Computed values

Task: estimate the HSE06-D3(BJ)//r2SCAN+rVV10 result for the reaction Ga(NMe2)2* + F* + HNMe2(g) → Ga(NMe2)3* + HF(g) at a top Ga atom (originally bonded to 6 F) on GaF3(01-12) at its sixfold site (2.01 nm² cell) (remark: not checked against measurements; a state may be metastable).
Answer: energy change on ligand uptake -0.02 eV

Task: estimate the rev-vdW-DF2//r2SCAN+rVV10 result for the reaction Zr(acnac)2* + F* + Hacnac(g) → Zr(acnac)3* + HF(g) (acnac = 4-iminopent-2-en-2-olate) at a top Zr atom (originally bonded to 6 F) on β-ZrF4(100) (1.54 nm² cell) (remark: not checked against measurements; a state may be metastable; crowded by its periodic images).
Answer: energy change on ligand uptake 1.09 eV

Q: What does HSE06-D3(BJ)//r2SCAN+rVV10 give for the reaction ZrI3* + F* + SiI4(g) → ZrI4* + SiFI3(g) at a top Zr atom (originally bonded to 6 F) on β-ZrF4(-111) (1.80 nm² cell) (remark: not checked against measurements)?
A: The energy change on ligand uptake is 0.57 eV.

Q: What does RPBE//r2SCAN+rVV10 give for the reaction Al* + F* + CH3SH(g) → Al(SCH3)* + HF(g) at a top Al atom (originally bonded to 3 F and 3 O) on fluorinated α-Al2O3(0001), with 10.2 F per nm² (in a rebuilt form of the surface, 1.37 nm² cell) (remark: not checked against measurements; the surface has many rebuilt forms, and lower ones may exist)?
A: The energy change on ligand uptake is 0.26 eV.

Task: estimate the rev-vdW-DF2//r2SCAN+rVV10 result for the reaction Zr(OiPr)* + iPrOH(g) → Zr(OiPr)2* + H* (on O) at a top Zr atom (originally bonded to 6 O) on bare monoclinic ZrO2(-111) (1.33 nm² cell) (remark: not checked against measurements).
Answer: energy change on ligand uptake -1.41 eV

Task: estimate the rev-vdW-DF2//r2SCAN+rVV10 result for the reaction Al* + F* + Hdmae(g) → Al(dmae)* + HF(g) (dmae = 2-dimethylaminoethoxide) at the added Al atom (originally bonded to 5 F) on α-AlF3 (01-12) surface with one additional AlF3 unit on it (1.92 nm² cell) (remark: not checked against measurements).
Answer: energy change on ligand uptake -0.95 eV